Computed values

According to HISS, PuZn2 (P6/mmm, no. 191) has a net moment of 1.85 μB per atom.

At the r²SCAN level, Hf2VS4Te2 (P3m1) shows a net moment of 0.14 μB per atom.

At the WC level, MnFe11Ir4 (Pm-3m) (+1.6% biaxial strain in the (001) plane) shows a net moment of 2.21 μB per atom.

According to HISS, TbNiBi (F-43m, no. 216) has a net moment of 2.00 μB per atom.

According to r²SCAN, Al3NiS6 (R-3) (on the lattice of V3NiS6) has a net moment of 0.10 μB per atom.

According to LDA+U, PbRhF6 (R-3m, no. 166) (remark: doubtful: the smearing may have much effect on the result) has a net moment of 0.12 μB per atom.

According to GGA-PBEsol, Fe3CoNi8 (Cmmm, no. 65) ((001) biaxial strain, ε = +1.5%) has a net moment of 1.26 μB per atom.

According to r²SCAN, Mn6FeAlO2 (Fm-3m, no. 225) has a net moment of 2.27 μB per atom.